Computed values

Task: estimate the r²SCAN+rVV10 result for Br1 N1 Zn2 (Pna2_1).
Answer: density 5.29 g/cm3, energy relative to competing phases -101 meV atom⁻¹ and E_coh 2.93 eV per atom

Q: What does r²SCAN give for B1 Co4 La1 (P6/mmm)?
A: The density is 8.20 g/cm3, the energy relative to competing phases is 96 meV atom⁻¹, the E_coh is 4.94 eV per atom and the DOS at the Fermi level is 0.56 per eV per atom.

Q: What does r²SCAN give for F40 Ga7 Mo1 Sn8 (P-1)?
A: The density is 4.82 g/cm3, the energy relative to competing phases is 6 meV atom⁻¹ and the E_coh is 4.21 eV per atom.

Q: What does r²SCAN+rVV10 give for Pd2 Sb1 Te1 (P-6m2)?
A: The density is 9.15 g/cm3, the energy relative to competing phases is 12 meV atom⁻¹, the E_coh is 3.95 eV per atom and the DOS at the Fermi level is 0.48 per eV per atom.

Task: estimate the r²SCAN result for Ga1 O1 Sr3 (Pm-3m).
Answer: density 4.30 g/cm3, energy relative to competing phases 26 meV atom⁻¹, E_coh 3.58 eV per atom and DOS at the Fermi level 0.41 per eV per atom

Q: What does r²SCAN give for Be1 In1 La3 S7 (P6_3)?
A: The density is 4.54 g/cm3, the energy relative to competing phases is 76 meV atom⁻¹ and the E_coh is 5.09 eV per atom.

Q: What does HSE06 give for AgTa2Te4 (Pm)?
A: The density is 8.94 g/cm3 and the energy relative to competing phases is 18 meV atom⁻¹.

Q: What does r²SCAN+U give for Cr1 Fe5 O24 P6 (R3)?
A: The density is 3.52 g/cm3 and the energy relative to competing phases is 38 meV atom⁻¹.

Q: What does r²SCAN give for Ag2 Ge1 Mg1 O4 (Pc)?
A: The density is 5.66 g/cm3, the energy relative to competing phases is 41 meV atom⁻¹ and the E_coh is 4.30 eV per atom.

Q: What does r²SCAN give for Cu1 Mn1 Zr4 (P4/mcc)?
A: The density is 6.87 g/cm3, the energy relative to competing phases is 53 meV atom⁻¹, the E_coh is 5.03 eV per atom and the DOS at the Fermi level is 1.18 per eV per atom.

Task: estimate the r²SCAN result for B2 Gd1 Ir2 (Fddd).
Answer: density 12.74 g/cm3, energy relative to competing phases -36 meV atom⁻¹, E_coh 6.95 eV per atom and DOS at the Fermi level 0.44 per eV per atom

Task: estimate the r²SCAN+rVV10 result for Li1 Sn3 (Pm-3m).
Answer: density 6.23 g/cm3, energy relative to competing phases 86 meV atom⁻¹, E_coh 3.09 eV per atom and DOS at the Fermi level 0.48 per eV per atom

Q: What does r²SCAN give for Pd1 Sb2 Sm1 (P4/nmm)?
A: The density is 8.57 g/cm3, the energy relative to competing phases is 37 meV atom⁻¹ and the DOS at the Fermi level is 0.59 per eV per atom.

Measurements on Hg3S2F2 (I213) find a density of 8.68 g/cm³ (powder, X-ray density).
Q: What does r²SCAN+rVV10 give for Hg3S2F2 (I213)?
A: The density is 8.83 g/cm3, the energy relative to competing phases is -61 meV atom⁻¹ and the E_coh is 2.37 eV per atom.

Task: estimate the r²SCAN result for Mg6Ni16Si7 (Fm-3m).
Answer: density 6.05 g/cm3, energy relative to competing phases -59 meV atom⁻¹, E_coh 4.58 eV per atom and DOS at the Fermi level 0.58 per eV per atom

Q: What does r²SCAN give for In1 Lu2 Ni2 (Cmmm)?
A: The density is 10.11 g/cm3, the energy relative to competing phases is -29 meV atom⁻¹, the E_coh is 4.60 eV per atom and the DOS at the Fermi level is 0.49 per eV per atom.

Q: What does r²SCAN+rVV10 give for K4Na4W7MoO24 (P4mm)?
A: The density is 7.08 g/cm3, the energy relative to competing phases is 0 meV atom⁻¹, the E_coh is 5.88 eV per atom and the DOS at the Fermi level is 0.18 per eV per atom.

Task: estimate the r²SCAN result for KTiTaO5 (Pnma).
Answer: density 5.10 g/cm3, energy relative to competing phases 55 meV atom⁻¹ and E_coh 6.49 eV per atom

Task: estimate the r²SCAN result for Al6 Fe6 Sc1 (Immm).
Answer: density 5.04 g/cm3, energy relative to competing phases -15 meV atom⁻¹, E_coh 4.46 eV per atom and DOS at the Fermi level 0.43 per eV per atom

Q: What does r²SCAN give for Ge3 Lu5 (P6_3/mcm)?
A: The density is 9.97 g/cm3, the energy relative to competing phases is -65 meV atom⁻¹, the E_coh is 5.03 eV per atom and the DOS at the Fermi level is 0.43 per eV per atom.

As measured, V6O13 (C2/m) has a density of 3.91 g/cm³.
Task: estimate the r²SCAN+U result for V6O13 (C2/m).
Answer: density 3.92 g/cm3, energy relative to competing phases -2 meV atom⁻¹ and DOS at the Fermi level 0.10 per eV per atom

Q: What does r²SCAN give for Bi1 S6 Y3 (P2_1/m)?
A: The density is 4.62 g/cm3, the energy relative to competing phases is 24 meV atom⁻¹ and the E_coh is 5.13 eV per atom.

Q: What does r²SCAN+rVV10 give for As4 Se3 Te3 (Cm)?
A: The density is 5.88 g/cm3, the energy relative to competing phases is 12 meV atom⁻¹ and the E_coh is 2.85 eV per atom.

Q: What does r²SCAN+rVV10 give for Mo1 N3 Y1 (C2/c)?
A: The density is 5.24 g/cm3, the energy relative to competing phases is -37 meV atom⁻¹ and the E_coh is 6.09 eV per atom.